{"compound": "Co₅IrNi", "space_group": "Cmmm", "system": "+2% (100) biaxial strain", "method": "GGA-PBEsol", "net spin moment [μ_B/atom]": 1.20}